Calculated properties

| formula | space group | system | functional | remark | CBM effective mass [mₑ] |
|---|---|---|---|---|---|
| BGaP$_{2}$ | P3m1 | - | GGA-PBEsol | doubtful: the gap is so narrow that the bands may be inverted | 0.32 |
| Ge4SSe3 | Pmc21 | -3% uniaxial strain along [100] | LDA | - | 0.23 |
| CO$_{4}$Sn | P321 | - | r²SCAN | - | 0.38 |
| calcite-type CO$_{3}$Zn | - | at a pressure of 10 GPa | r²SCAN | - | 0.75 |
| AlLa$_{2}$LuO$_{6}$ | C2/m | +0.8% strain applied along the [001] axis | TPSS | - | 1.02 |
| ordered PbZr$_{0.5}$Ti$_{0.5}$O$_{3}$ | R3m | +0.8% (0001) biaxial strain | GGA-PBEsol | - | 1.26 |
| AlB3As4 | P-43m | -1.5% biaxial strain in the (001) plane | RPBE+D3 | - | 0.25 |
| Ga$_{5}$InTe$_{6}$ | Cm | - | r2SCAN+D3(BJ) | doubtful | 0.26 |